Calculated properties

Crystal  Symmetry  Theory  Result
Cr2NiAg2S6  No. 12  r2SCAN  energy above hull 65 meV/atom; cohesive energy 3.78 eV/atom; density 4.41 g/cm³
BiSr3As  No. 14  r2SCAN+rVV10  hole mass (along b) 0.69 m_e; hole mass (at 3° from the normal to the ab plane) 2.4 m_e; hole mass (at 3° from a) 4.8 m_e
Bi2Au2Ba  No. 139  r2SCAN+rVV10  interband ε2 (0.5 eV) 28; interband ε2 (0.75 eV) 14; interband ε2 (1 eV) 12; interband ε2 (1.25 eV) 10; interband ε2 (1.5 eV) 10; interband ε2 (2 eV) 13
AlGa2Cu9  No. 123  r2SCAN  volume 12 Å³/atom
AlSc3O  No. 65  r2SCAN  wavelength (dip in reflectance) 720 nm; reflectance (dip in reflectance) 48 %
CuCaF6  No. 12  r2SCAN  mean electron effective mass 4.40 m_e
Sn2MgK2S6  No. 12  HSE06  calculated band gap 2.7 eV
Ir2MnTi3  No. 123  r2SCAN  electrons per atom (filled shells, Ti 3d) 2.9; band centre from the Fermi level (filled shells, Ti 3d) -2.99 eV; electrons per atom (filled shells, Mn 3d) 6.0; band centre from the Fermi level (filled shells, Mn 3d) -1.93 eV; electrons per atom (filled shells, Ir 5d) 8.0; band centre from the Fermi level (filled shells, Ir 5d) -4.20 eV